[PBEsol] cubic Laves phase Al₂La: ρ_calc = 4.89 g cm⁻³, total density of states (TDOS) at E_F = 0.66 per eV per atom; vs experiment: density = 4.74 g/cm³ (X-ray density)
[r2SCAN] BaPd2Ge2 (space group I4/mmm): ρ_calc = 7.38 g cm⁻³, energy above the lowest-energy combination of other phases = 29 meV/atom, cohesion energy = 4.29 eV/atom, total density of states (TDOS) at E_F = 0.55 per eV per atom
[HSE06] Hg2PtF6 (space group R-3): volume per atom = 19 Å^3/atom
[HSE06] ZnMg₅As₄ (space group Pm, No. 6): computed smallest direct gap = 1.34 eV
[HSE06] RbTl5S3 (space group Cm): computed energy band gap = 1.7 eV
[r2SCAN] Ag₂Cs₂F₁₁ (space group Cm, No. 8) (remark: the magnetic order is undecided): highest magnetic moment on any atom = 0.48 μB, spontaneous magnetization = 0.04 T, energy advantage of parallel spin alignment over the best alternative arrangement = 0.0 meV per magnetic atom
[r2SCAN] Li2CuAg2Al (space group I4/mmm): modulus of rigidity (G) = 28 GPa, elastic modulus (E) = 73 GPa
[r²SCANh] Al₂CuPN₄ (space group I-4, No. 82): volume per atom = 10 Å^3/atom
[r²SCAN+rVV10] RaIn2Te4 (space group I422): ρ_calc = 5.89 g cm⁻³, energy above the lowest-energy combination of other phases = 9 meV/atom, cohesion energy = 3.35 eV/atom
[r2SCAN] MnCuCaBaO₅ (space group P4/nmm, No. 129): E_f = -2.3 eV/atom
[r2SCAN] vacancy-ordered double perovskite Rb2ZrCl6 (space group Fm-3m): magnetization M = 0.0 μB/atom
[HSE06, changed by as much as spin-orbit coupling changes PBE's] Be₂Mg₃Te₅ (space group Cmc2₁, No. 36), gap: HSE06, wavelength: 589, thickness: 500: computed energy gap including spin-orbit interaction = 3.18 eV
[HSE06] WBi₂O₆ (space group C2/m, No. 12): computed smallest direct gap = 3.39 eV
[HSE06] AuGaCl5 (space group C2): computed smallest direct gap = 2.28 eV
[r2SCAN] PdAgNa₅F₈ (space group Immm, No. 71): magnetization M = 0.0 μB/atom
[r2SCAN] BaNa₂Ge₄ (space group I-42m, No. 121): volume per atom = 28 Å^3/atom
[r²SCAN+U] Cr₃Lu₂O₁₂ (space group R32, No. 155), nonmagnetic calculation: volume per atom = 19 Å^3/atom
[r²SCAN+U+rVV10] Cr₅Li₁₃O₁₈ (space group C2, No. 5): volume per atom = 8 Å^3/atom
[PBE] ScPt3 (space group Pm-3n): ρ_calc = 15.36 g cm⁻³, energy above the lowest-energy combination of other phases = 364 meV/atom, cohesion energy = 5.86 eV/atom, total density of states (TDOS) at E_F = 1.17 per eV per atom
[PBE] CoTeBr (space group P3m1, No. 156): magnetization M = 0.0 μB/atom
[r2SCAN] BeCoB (space group P-62m, No. 189): volume per atom = 8 Å^3/atom
[HSE06] PdBaO₂ (space group Cmcm, No. 63): computed energy band gap = 1.9 eV
[r2SCAN] Hf₄Ni₄S₁₁ (space group P-3m1, No. 164): volume per atom = 20 Å^3/atom
[r²SCAN+U] Pb2Fe3O6Br (space group P-1): E_f = -1.5 eV/atom